First-principles data

amorphous In-Zn oxide (In:Zn = 2:1), O atom (neighbours In at 2.12 Å (which has 5 O), In at 2.13 Å (5 O), In at 2.42 Å (5 O), In at 2.49 Å (6 O); 2.44 Å from the defect) at an O vacancy (charge +2; the missing O was bonded to 4 In; nearest metals In at 2.4 Å, In at 2.4 Å, In at 2.7 Å, In at 2.9 Å and Zn at 3.6 Å) by r2SCAN with half a core hole (remark: such values missed their lab check; a learned potential made the glass) => O K-edge XANES onset shift (same atom, with defect minus without) -0.17 eV, O K-edge XAS centroid shift vs. the same atom in the defect-free structure -0.37 eV